compound & space group & functional & resistivity–mean free path product along the worst axis [×10⁻¹⁶ Ω m²] \\
\hline
Al2 Cu1 Ir2 Ni1 Ti2 & P$\bar{4}$m2, #115 & DFT-r2SCAN & 24.7 \\
Ga3 In12 Sn1 & Pmmm, #47 & DFT-r2SCAN & 9.49 \\
Bi4 Sc2 Sr3 & C2/m, #12 & r²SCAN+rVV10 & 273 \\
Cu2 Sc6 Zn1 & Immm, #71 & DFT-r2SCAN & 46.4 \\